polar dissociation of an isolated WFCl molecule to WF⁺ and Cl⁻ by electron impact
functional: ωB97M-V//ωB97X-D3(BJ)
remark: not checked against measurements; a ground state's spin is unsure
reaction threshold energy from thermochemistry at 0 K: 9.45 eV

the gas-phase ion-pair formation e⁻ + MoCp2 → MoCp⁺ + Cp⁻ + e⁻
functional: r2SCAN-D4//ωB97X-D3(BJ)
remark: not checked against measurements
reaction threshold energy from thermochemistry at 0 K: 9.38 eV

the gas-phase dissociative ionization e⁻ + Ru(PF3)3 → Ru(PF3)2 + PF3⁺ + 2 e⁻
functional: PBE0-D3(BJ)//ωB97X-D3(BJ)
remark: not checked against measurements; a ground state's spin is unsure
reaction threshold energy from thermochemistry at 0 K: 12.88 eV

gas-phase dissociative ionization e⁻ + Mo(C4H6)(CO) → Mo(CO) + 1,3-C4H6⁺ + 2 e⁻, ligand: butadiene
functional: B2GP-PLYP-D3(BJ)//ωB97X-D3(BJ)
remark: not checked against measurements
reaction threshold energy from thermochemistry at 0 K: 12.17 eV

dissociative ionization of gas-phase CHFI2 by electron impact to give CHFI⁺ + I + 2e⁻
functional: r2SCAN-D4//ωB97X-D3(BJ)
reaction threshold energy from thermochemistry at 0 K: 10.13 eV

gas-phase ion-pair formation e⁻ + PtMe3(OH) → PtMe3⁺ + OH⁻ + e⁻
functional: r2SCAN-D4//ωB97X-D3(BJ)
remark: not checked against measurements
reaction threshold energy from thermochemistry at 0 K: 7.96 eV

gas-phase dissociative ionization e⁻ + TaMeCl → TaMe⁺ + Cl + 2 e⁻
functional: B2GP-PLYP-D3(BJ)//ωB97X-D3(BJ)
remark: not checked against measurements; a ground state's spin is unsure
reaction threshold energy from thermochemistry at 0 K: 11.67 eV

dissociative electron attachment to gas-phase ClNO2 yielding NO2⁻ + Cl
functional: PBE0-D3(BJ)//ωB97X-D3(BJ)
remark: not checked against measurements
reaction threshold energy from thermochemistry at 0 K: -0.52 eV

the gas-phase dissociative electron attachment e⁻ + RuMeCl3 → RuCl3 + CH3⁻
functional: B2GP-PLYP-D3(BJ)//ωB97X-D3(BJ)
remark: not checked against measurements; a ground state's spin is unsure
reaction threshold energy from thermochemistry at 0 K: 2.24 eV

loss of a neutral B atom on electron ionization of gaseous B(AsH3) to leave AsH3⁺ and 2 free electrons
functional: ωB97M-V//ωB97X-D3(BJ)
remark: not checked against measurements
reaction threshold energy from thermochemistry at 0 K: 9.90 eV

gas-phase dissociative electron attachment e⁻ + Si2Me6 → SiMe2(SiMe3) + CH3⁻
functional: B2GP-PLYP-D3(BJ)//ωB97X-D3(BJ)
remark: not checked against measurements
reaction threshold energy from thermochemistry at 0 K: 3.70 eV

gas-phase dissociative electron attachment e⁻ + SiEt → Si + C2H5⁻
functional: ωB97M-V//ωB97X-D3(BJ)
remark: not checked against measurements
reaction threshold energy from thermochemistry at 0 K: 3.08 eV